First-principles data

C15 LaRh2, platinum incorporated on the rhodium sublattice (Pt_Rh), sublattice concentration 1/16 by r2SCAN => lattice constant a 7.661 Å, mean distance from the doped site to its 6 nearest neighbours 2.717 Å, change in volume per atom 0.388 %
Sc6SiSe3S2 [C2/m], indium incorporated on the scandium sublattice (In_Sc) (site 2 of 2), sublattice concentration 1/18 by r2SCAN => lattice constant a 6.623 Å, lattice constant b 11.43 Å, lattice constant c 6.689 Å, mean distance from the doped site to its 6 nearest neighbours 2.814 Å, change in volume per atom 1.894 %
Ba2ZrRhO6 [Fm-3m], scandium incorporated on the zirconium sublattice (Sc_Zr), sublattice concentration 1/4 by r2SCAN => lattice constant a 8.176 Å, mean distance from the doped site to its 6 nearest neighbours 2.109 Å, change in volume per atom -0.446 %
Ta5Nb4Pd [P4/mmm] by r2SCAN => lattice constant a 3.298 Å, lattice constant c 16.26 Å, density 12.98 g/cm³, mean distance to the nearest neighbour 2.829 Å, shortest distance between two atoms 2.808 Å
VRh3 [Pm-3m], tantalum incorporated on the vanadium sublattice (Ta_V), sublattice concentration 1/8 by r2SCAN => lattice constant a 3.786 Å, mean distance from the doped site to its 12 nearest neighbours 2.710 Å, change in volume per atom 0.973 %
BaPt4In6 [P-6m2] by r2SCAN => lattice constant a 7.865 Å, lattice constant c 4.419 Å
YAu4 [C2/m], Cd substituting for Au, 1 in 24 by r2SCAN => lattice constant a 9.559 Å, lattice constant b 4.226 Å, lattice constant c 6.715 Å, mean distance from the doped site to its 12 nearest neighbours 3.017 Å, change in volume per atom 0.508 %
Ba3NiGe2O8 [P-3m1], nitrogen incorporated on the oxygen sublattice (N_O) (5-fold site), sublattice concentration 1/16 by PBEsol => lattice constant a 5.665 Å, lattice constant c 7.323 Å, mean distance from the doped site to its nearest neighbour 1.849 Å, change in volume per atom 0.479 %
WZrSe3Te [P-3m1] by r²SCAN+rVV10 => lattice constant a 3.560 Å, lattice constant c 26.67 Å
iron disilicide [Cmce], bromine incorporated on the iron sublattice (Br_Fe) (site 1 of 2), dopant: Br, 12.5% by r2SCAN => lattice constant a 10.85 Å, lattice constant b 7.764 Å, lattice constant c 7.696 Å, mean distance from the doped site to its 8 nearest neighbours 2.750 Å, change in volume per atom 10.58 %
CdSnSe2 [P-1] by r2SCAN => lattice constant a 4.144 Å, lattice constant b 7.178 Å, lattice constant c 10.91 Å
SnGeO4 [Pmmm], lead incorporated on the tin sublattice (Pb_Sn) (site 2 of 2), sublattice concentration 1/6 by r2SCAN => lattice constant a 3.060 Å, lattice constant b 6.517 Å, lattice constant c 6.570 Å, mean distance from the doped site to its 6 nearest neighbours 2.095 Å, change in volume per atom 1.443 %